[r²SCAN+rVV10] hexagonal Ti4N3 [P6_3mc] (remark: the magnetic order is undecided): net magnetic moment μ = 0.10 Bohr magnetons per atom
[r²SCAN] tetragonal Y5AsTe4(110) surface [I4/mmm] (remark: on (110), O next to Y, H to As and Y): dissociation barrier of adsorbed H2O (r2SCAN) = 0.77 eV, r²SCAN transition state energy for dissociative chemisorption of H2O = -0.073 eV
[r²SCAN] Zr12Sn3MoO32 [I-43m] (remark: the magnetic order is undecided): maximum magnetic moment on an individual atom = 1.04 μB, net magnetization = 0.04 T, FM stabilisation energy against the most favourable competing order = -1 meV per magnetic atom
[the study of a defect (r²SCAN, against HSE06's band edges)] tetragonal ordered ZnSn0.5Si0.5P2 [I-4], In_Si center: E_f(defect) at E_F = (E_V + E_C)/2 for the most favorable chemical potentials = 0.33 eV, defect formation energy E_f (most stable site, E_F at mid-gap, growth conditions favoring the defect) = 0.33 eV